ωB97M-V//ωB97X-D3(BJ) gives the gas-phase dissociation BCl2(OtBu) → BCl(OtBu) + Cl (remark: not checked against measurements) a BDE(0 K) of 5.16 eV. ωB97M-V//ωB97X-D3(BJ) predicts that the reaction SnCl<sub>3</sub>(NC<sub>4</sub>H<sub>8</sub>)(g) + e⁻ → SnCl<sub>2</sub>(NC<sub>4</sub>H<sub>8</sub>)⁺(g) + Cl(g) + 2e⁻ (ligand: pyrrolidino) (remark: not checked against measurements) has a minimum energy thermochemically required for the reaction at 0 K of 11.17 eV. transition-state theory on RPBE//r2SCAN+rVV10 gives the reaction H* + H* → H2(g) (recombinative desorption) at the two atoms of one dimer (Ge-H and Ge-H) on unrelaxed (coherent) Ge<sub>0.875</sub>Sn<sub>0.125</sub>(001)-(2×1) layer with the in-plane lattice of Ge, −1.9% strain, H-terminated surface (2.56 nm² simulation cell) (remark: r2SCAN+rVV10 missed its lab check on barriers; one random arrangement of the alloy) a log10 of the rate constant in s⁻¹ at 300 °C of -1.8, a log10 of the rate constant in s⁻¹ at 400 °C of 0.5 and a log10 of the rate constant in s⁻¹ at 500 °C of 2.3. r²SCAN gives an isolated [001] wire in vacuum, 0.57 nm in diameter, of nickel monosilicide (Pnma, no. 62) (12 atoms per unit cell, composition Ni<sub>6</sub>Si<sub>6</sub>) (remark: partly reconstructed from the ideal cut; magnetic here, unlike the bulk, perhaps spuriously) an average change in bond distances from the unrelaxed bulk cut to the optimized geometry of -3.4 % and a maximum internuclear distance across the wire of 4.8 angstrom. PBE0-D3(BJ)//ωB97X-D3(BJ) predicts that gaseous Ti(OiPr)3 (name: triisopropoxotitanium) (remark: not checked against measurements) has a vertical IP of 6.62 eV, an adiabatic ionisation energy of 6.29 eV, an AEA of -0.04 eV and a vertical detachment energy (VDE) of the anion of 0.08 eV. r2SCAN on r2SCAN+rVV10 geometries predicts that 2H-phase MoSe<sub>2</sub> (P63/mmc) with 4.17% Nb-for-Mo substitution (dopant concentration 6.7×10²⁰ cm⁻³) (layered bulk, periodic dopants (q = 0), undoped r2SCAN+rVV10 cell, w/o SOC) (remark: the same calculation in HSE06 missed its lab check; the sampled k-points may miss some valleys) has an optical mass m<sub>opt</sub> with the acceptors replaced by host atoms and jellium at the same hole count of 1.00 m_e and an unscreened ħω_p (undoped host, same hole concentration in jellium) of 0.961 eV. r2SCAN+rVV10 gives the reaction Ru(tmm)(CO)3 → Ru(tmm)(CO)2* + CO (Ru(tmm)(CO)3 = tricarbonyl(trimethylenemethane)ruthenium) at a full inhibitor layer of bis(dimethylamino)dimethylsilane (bound by SiMe2(NMe2)2 + H* → SiC4H12N* + C2H7N; 1.4 per nm²), less one molecule per cell, on Cu native-oxide surrogate, Cu<sub>2</sub>O(100) with 5.6 bridging OH per square nanometer (1.43 nm² periodic slab model) (remark: not checked against measurements) an energy of the adsorbed products relative to the separated reactants of -0.08 eV and an E(separated products) − E(separated reactants) of 0.47 eV. r²SCAN predicts that an In atom (neighbours O at 2.11, 2.16, 2.22 and 2.27 Å; nearest metal In at 3.14 Å; 2.07 Å from the defect) with the most spin in its sphere at an O vacancy (charge +1; the missing O was bonded to 2 In and 2 Zn; nearest metals In at 2.1 Å, Zn at 2.4 Å, In at 2.4 Å, Zn at 2.8 Å and Zn at 3.8 Å) in amorphous InGaZnO4 (remark: not checked against measurements; a learned potential made the glass; it may ionize in a larger cell; this method's Ga and In couplings were 30 to 70% too small in two measured radicals; the isotropic part lacks core polarization; this form is never the stable one in HSE06) has an A<sub>iso</sub>(¹¹⁵In) of 4211 MHz, a weakest principal hyperfine coupling to the indium-115 nucleus of 4168 MHz, a principal hyperfine parameter A<sub>ii</sub> of ¹¹⁵In (second largest in magnitude) of 4169 MHz and a ¹¹⁵In hyperfine coupling tensor principal component (largest in magnitude) of 4297 MHz.